Simulation summary

Q: What does RPBE//rev-vdW-DF2 give for the reaction SiClF* → SiCl* + F* on Si-terminated PtSi(011) (axes b < a < c)?
A: The activation barrier from the adsorbed reactant is 0.76 eV.

Task: estimate the ωB97M-V//ωB97X-D3(BJ) result for gas-phase SiH3 elimination from Rh(SiH3)(CO)2⁻ yielding Rh(CO)2⁻ (remark: not checked against measurements).
Answer: dissociation energy at 0 K 2.60 eV

Task: estimate the RPBE on r2SCAN geometries result for substitutional Ir solute on the Nb site at a coherent (112) twin boundary in Nb (Im-3m) (after sliding sideways from the ideal structure) (remark: not checked against measurements).
Answer: segregation energy (on the site nearest the fault plane, negative if bound) 0.143 eV and segregation energy (on the lowest site near the fault, negative if bound) 0.111 eV

Task: estimate the r2SCAN ΔSCF on r2SCAN+rVV10 geometries result for an O atom (bonded to Mo, and to 2 Cu of the surface) of intact adsorbed MoO2Cl2 on bare Cu(111) surface (coverage 1.14 per nm²) (remark: its lab check passed, but had no case like this; partly dissociated, with a bond stretched by over 18%; at best metastable, as a reacted form is lower).
Answer: core-level O 1s binding energy (from the Fermi level, calibrated to one measured line) 530.18 eV

Q: What does r²SCAN give for an In atom (bonded to 6 O; 3.91 Å from the defect) at interstitial H (charge -1; as H on metal; nearest metals In at 1.8 Å, Zn at 2.1 Å, In at 2.8 Å, Ga at 3.1 Å and Zn at 3.3 Å) in non-crystalline InGaZnO4 formed by cooling at 270 kelvin per picosecond (remark: such values missed their lab check, which had only other elements; a learned potential made the glass; usually not the lowest form at this charge; includes a lasting rearrangement of the glass)?
A: The quadrupole coupling C_Q of ¹¹⁵In is -237 MHz and the field-gradient asymmetry η is 0.41.

Q: What does DLPNO-CCSD(T)/CBS//B3LYP-D4 plus ωB97M-V/SMD solvation give for F⁻-mediated splitting of GeHF2-SiH3 (SiGe model cluster) at its Ge–Si bond under aqueous conditions (3 further explicit waters, etchant at 1 mol/L, associative path) (remark: this method missed its lab check; no saddle was found, so a constrained structure stands in for it; in ωB97M-V/SMD it lies below a neighboring minimum, so is no barrier from that side)?
A: The Gibbs energy of the first transition state relative to the separated reactants (Ge-F forms, 25 °C) is 35.5 kJ/mol.

Q: What does ωB97M-V//ωB97X-D3(BJ) give for the gas-phase dissociation MnBr(CO)5⁻ → Mn(CO)5 + Br⁻ (remark: not checked against measurements)?
A: The dissociation energy at 0 K is 0.94 eV.

Task: estimate the r²SCAN result for a Ga atom (bonded to 5 O; 2.52 Å from the defect) at interstitial H (charge -1; as a hydroxyl; nearest metals Ga at 2.3 Å, In at 2.4 Å, In at 2.4 Å, Zn at 2.5 Å and Ga at 2.5 Å) in amorphous In-Ga-Zn oxide (In:Ga:Zn = 2:2:1) (remark: such values missed their lab check; a learned potential made the glass; it may ionize in a larger cell; metals trap two of the electrons, and in HSE06 such forms are almost never as stable as charge +1).
Answer: quadrupole coupling C_Q of ⁷¹Ga 7.3 MHz and field-gradient asymmetry η 0.21

Task: estimate the r2SCAN+rVV10 result for Al-P co-doped m-HfO2 (P21/c), 6.25 cat% Al and 6.25 cat% P (stress-free, one quasi-random Hf28Al2P2O64 cell).
Answer: effective coordination number of Al 5.3, mean bond length of Al 1.917 Å, effective coordination number of Hf 6.5, mean bond length of Hf 2.115 Å, effective coordination number of P 4.0 and mean bond length of P 1.550 Å

Q: What does PBEsol + a Boltzmann size-effect model give for YRu2Si2 (yttrium ruthenium silicide) (I4/mmm) (averaged over orientations, single crystal with fully diffuse surfaces) (remark: not checked against measurements; its bulk resistivity comes from a calculation that missed its lab check)?
A: The thin-film resistivity at 295 K (5 nm thick) is 28.6 μΩ cm, the thin-film resistivity at 295 K (10 nm thick) is 22.2 μΩ cm, the thin-film resistivity at 295 K (20 nm thick) is 18.8 μΩ cm and the thin-film resistivity at 295 K (50 nm thick) is 16.9 μΩ cm.

Q: What does r²SCAN give for an O atom (bonded to 3 Ga; 3.55 Å from the defect) at an O vacancy holding two H (charge 0; as two H on metals; the missing O was bonded to 1 In, 2 Ga and 1 Zn; nearest metals Zn at 1.9 Å, Ga at 2.0 Å, In at 2.2 Å, Ga at 3.0 Å and Ga at 3.2 Å) in amorphous phase of In-Ga-Zn-O with 1:2:1 cation stoichiometry (remark: not checked against measurements; a learned potential made the glass; includes a lasting rearrangement of the glass; with the core hole its sign may differ)?
A: The initial-state O 1s binding-energy shift (relative to its element's mean in the defect-free film) is 0.27 eV and the initial-state O 1s binding-energy shift (relative to the same atom without the defect) is -0.06 eV.

Task: estimate the optB88-vdW on rev-vdW-DF2 geometries result for an ordered monolayer of the sulfonic acid C18H38O3S (R-SO3H → RSO3* + H*, R = octadecyl, H* on a surface anion) on bare (-111) surface of the monoclinic polymorph of ZrO2 (2.25 molecules per nm², 1 per cell) (remark: this kind of calculation missed its lab check; such changes were mostly too negative).
Answer: change in work function on coating (the step in the vacuum level, with no band bending) -1.05 eV

Task: estimate the r2SCAN+rVV10 on rescaled r2SCAN geometries result for F trapped at a vacancy in Ti (P63/mmc) (F next to 5 Ti) (remark: not checked against measurements).
Answer: binding energy of interstitial F to the vacancy (positive if they attract, without zero-point energy) 0.63 eV and binding energy of interstitial F to the vacancy (positive if they attract, with zero-point energy from r2SCAN) 0.63 eV

Task: estimate the HISS result for O_i defect in amorphous In-Ga-Zn oxide, cation ratio In:Ga:Zn = 2:1:3 (at a site where it rests at charge 0 as a peroxide ion, with O bonded to Ga at 1.91 Å, In at 2.38 Å, and O bonded to Zn at 2.01 Å, Zn at 2.02 Å, Zn at 2.15 Å, Fermi level at the conduction band minimum, against ½O2) (remark: a learned potential made the glass; not checked against measurements, and a related check on crystals missed; a single hole may be bound too weakly; one site in one model; includes a lasting rearrangement of the glass).
Answer: formation energy (charge -1) 0.43 eV

Task: estimate the CCSD(T)//PBE0-D3(BJ) result for the gas-phase reaction HCOOH → H2O + CO (remark: not checked against measurements).
Answer: reaction enthalpy at 298 K 20.9 kJ/mol

Task: estimate the r2SCAN+rVV10 with HSE06 band edges result for a Zn interstitial in trigonal Te (with the pure elements as reservoirs) (remark: an unsure finite-size correction; a lower state may be missing; not checked against measurements).
Answer: formation energy with Fermi level in mid gap 0.56 eV and most stable charge with Fermi level in mid gap 2 e

Task: estimate the r2SCAN+rVV10 result for Cl substituting for Al at the coincidence interface of Al3Sc(111) with two sheets of graphene (substituting on the most compressed Al site, one solute atom per 0.87 nm², matched at 3:16 surface cells, rotated by 30°, graphene strained by 1.8% and 1.8%) (remark: not checked against measurements; an idealized interface, with no sites tried inside the graphene).
Answer: segregation energy from a substitutional site in bulk Al3Sc (negative if bound) -0.87 eV

Task: estimate the r2SCAN+rVV10 on rescaled rev-vdW-DF2 geometries result for the NbSi2(10-12) slab with one B atom substituted at the Nb site 1.2 Å below its Si-terminated surface (B relaxes off the site) (remark: the same calculation in rev-vdW-DF2 missed its lab check on pure metals; metastable, as the impurity lies lower away from the site; reference state: metastable, as the impurity lies lower away from the site).
Answer: segregation energy (from the like site 4.1 Å deep, negative if this site is favored) -1.67 eV

Task: estimate the r²SCAN result for an O atom (bonded to 3 In and 1 Zn; 3.81 Å from the defect) at an O vacancy (charge 0; the missing O was bonded to 2 In and 2 Ga; nearest metals In at 2.1 Å, In at 2.1 Å, Ga at 2.1 Å, Ga at 2.4 Å and In at 3.5 Å) in amorphous phase of In-Ga-Zn-O with 3:2:1 cation stoichiometry (remark: such values missed their lab check; a learned potential made the glass).
Answer: quadrupole coupling C_Q of ¹⁷O 3.81 MHz and field-gradient asymmetry η 0.61

Task: estimate the scalar-relativistic ωB97M-V result for an isolated pair of neutral Si and Nb atoms (lowest electronic state found, relative to the separate atoms) (remark: not checked against measurements).
Answer: interaction energy (0.5 Å apart) 1119.4 eV, interaction energy (0.6 Å apart) 629.5 eV, interaction energy (0.7 Å apart) 386.0 eV, interaction energy (0.8 Å apart) 250.5 eV, interaction energy (0.9 Å apart) 165.0 eV and interaction energy (1 Å apart) 106.9 eV

Task: estimate the CCSD(T)//ωB97X-D3(BJ) result for dissociative electron attachment to gas-phase H2SO4 forming OH⁻ and SO2(OH) (parent molecule: sulfuric acid) (remark: not checked against measurements).
Answer: thermochemical threshold energy at 0 K 2.12 eV

Q: What does PBE0-D3(BJ)//ωB97X-D3(BJ) give for the gas-phase ion-pair formation e⁻ + OsBr4 → OsBr3⁺ + Br⁻ + e⁻ (remark: not checked against measurements; a ground state's spin is unsure)?
A: The thermochemical threshold energy at 0 K is 7.75 eV.

Task: estimate the r²SCAN result for a Zn substitutional on Si in sinoite (N2OSi2) (in its lowest form at each charge) (remark: not checked against measurements).
Answer: relaxation volume (charge 0) 7.9 Å³

Task: estimate the r²SCAN result for an In atom (bonded to 6 O; 2.79 Å from the defect) at interstitial H (charge +1; as a hydroxyl; nearest metals In at 2.7 Å, In at 2.7 Å, In at 2.8 Å, In at 3.2 Å and Ga at 3.4 Å) in amorphous phase of In-Ga-Zn-O with 2:1:1 cation stoichiometry (remark: such values missed their lab check, which had only other elements; a learned potential made the glass).
Answer: quadrupole coupling C_Q of ¹¹⁵In -124 MHz and field-gradient asymmetry η 0.67

Task: estimate the ωB97M(2)//PBE0-D3(BJ) result for the gas-phase reaction [Sn(OiPr)4]2 → 2 Sn(OiPr)4 (remark: not checked against measurements).
Answer: dissociation enthalpy at 298 K 142.3 kJ/mol

Task: estimate the r2SCAN+rVV10 result for an F atom (in CHF2; bonded to C; accepting 2 H bonds from N; one of 2 alike) of reacted CF2 (turned into CHF2 (with H from the slab, on N)) on AlN(0001) surface with 3/4 of the topmost Al atoms terminated by NH2 and the remaining 1/4 by NH3 (coverage 1.00 per nm²) (remark: the slab has an unscreened polarization field; other products may be lower).
Answer: bond length F-C 1.43 Å, shortest hydrogen-bond length from H to its acceptor (accepted from N) 2.05 Å and height above the adsorbate-free surface's top heavy atom 2.0 Å

Q: What does PBEsol (partly with r2SCAN force constants) + T-matrix and Boltzmann transport give for interstitial Cu in zinc-blende InAs (F-43m) (charge +1, no free-carrier scattering, 1e20 defects/cm³, 300 K, relaxation-time approximation) (remark: the same calculation in r2SCAN missed its lab check on dopants that give free carriers; the defect's scattering is probably a little low; the host's gap nearly or wholly closes in this functional)?
A: The phonon frequency (below which 50% of the heat is carried) is 0.84 THz and the phonon mean free path (below which 50% of the heat is carried) is 370 nm.

Q: What does ωB97M-V//ωB97X-D3(BJ) give for gaseous PtBr(CO) (name: bromo(carbonyl)platinum)?
A: The change in the cation's energy on relaxing from the neutral's geometry is -0.32 eV and the change in the anion's energy on relaxing from the neutral's geometry is -0.15 eV.

Task: estimate the HISS result for a Si self-interstitial in quartz (O2Si) (P3221) (net spin 0 μB at charge +4 and 1 μB at charge +3, in a metastable form at charge +4) (remark: one charge is never the lowest (negative U); an unsure charge correction; such values missed their lab check).
Answer: vertical emission energy if radiative (electron capture at charge +4) 3.78 eV and vertical photoionization energy (hole release from charge +4) 5.20 eV

Q: What does PBEsol give for Cl at the Σ11 (113)[1-10] symmetric tilt grain boundary in fcc Ir (1.17 solute atoms per nm²) (remark: the same calculation in r2SCAN missed its lab check)?
A: The segregation energy from its most stable site in bulk Ir (negative if bound) (most stable site) is -1.13 eV.

Task: estimate the B2GP-PLYP-D3(BJ)//ωB97X-D3(BJ) result for the gas-phase dissociative electron attachment e⁻ + Mg(iPr)Cl → Mg(iPr) + Cl⁻ (remark: not checked against measurements).
Answer: thermochemical threshold energy at 0 K 1.26 eV

Q: What does HSE06-D3(BJ)//r2SCAN+rVV10 with a ωB97M-V cluster correction give for the etch step (*Ge)2(*SiF)GeF + H(g) → (*Ge)(*SiF)GeHF + *Ge• (H• breaking the Ge-Ge back bond) on Si0.5Ge0.5(100)-(2×1), with one F on each dimer atom (1.22 nm² cell) (remark: not checked against measurements; its electronic state is in doubt; one random arrangement of the alloy)?
A: The reaction energy (from the separated reactants to the product) is -1.19 eV.